Simulation summary

DFT-r2SCAN gives an O atom (bonded to 3 In; 3.88 Å from the defect) at an O vacancy (charge +2; the missing O was bonded to 3 In; nearest metals In at 2.5 Å, In at 2.9 Å, In at 3.2 Å, In at 3.6 Å and In at 3.8 Å) in amorphous In2O3 (remark: such values missed their lab check; a learned potential made the glass; includes a lasting rearrangement of the glass) a ¹⁷O C_Q of 3.86 MHz and a quadrupolar asymmetry of 0.32.
HSE06 on r²SCAN geometries gives an O atom (bonded to 3 In; 2.76 Å from the defect) at interstitial H (charge -1; as H on metal; nearest metals Ga at 1.6 Å, Ga at 2.6 Å, In at 2.7 Å, Zn at 2.9 Å and Ga at 3.0 Å) in InGaZnO4 in the amorphous phase (remark: such values missed their lab check; a learned potential made the glass; usually not the lowest form at this charge) a ¹⁷O C_Q of 5.00 MHz.